Calculated properties

crystal	space group	system	method	remark	ε(0)	experiment
orthorhombic HGaO2	Pmn2_1, no. 31	lattice parameters set to HInO2 values	PBEsol	-	19	-
willemite-II trisilicon tetranitride	I-43d, no. 220	under 5 GPa	PBE	-	9	Si3N4 (amorphous) at ambient pressure: static permittivity = 7 (low-frequency)
trigonal elemental selenium	P3_121, no. 152	under biaxial strain of +1% in the (0001) plane	PBE+D3(BJ)	doubtful	23	unstrained Se (hexagonal (grey, metallic), P3121): static permittivity = 8.5 (at 3.3 cm wavelength)
trigonal Ga2AlAs3	P3m1, no. 156	-	LDA	doubtful	15	-
tetragonal lead(II) titanate	-	-	revPBE+U	-	26	static permittivity = 200 (ceramic, approximate)
wurtzite zinc monosulfide	P6_3mc, no. 186	-	PBE	-	9	ZnS (sphalerite, F-43m): static permittivity = 8.3 (at 10^12 Hz)
triclinic SnSi2GeO8	P1, no. 1	-	r²SCAN	-	5	-
orthorhombic In2O2ClBr	Pmm2, no. 25	shear strain of +0.75% between the [100] and [001] directions	PBE+D3(BJ)	-	8	-
zinc-blende AlAs	F-43m	-	PBE+D3(BJ)	-	11	static permittivity = 10.1 (zincblende, 300 K)
K4CdP2	R-3m	-	r²SCAN	doubtful	8	-
CaF2	P42/mnm	+2.4% biaxial strain in the (001) plane	PBE	-	7	unstrained CaF2 (Fm-3m): static permittivity = 6.76 (at 100 kHz)
rhombohedral GeSi2N4	R3m, no. 160	-3% strain applied along the [0001] axis	PBE	-	13	-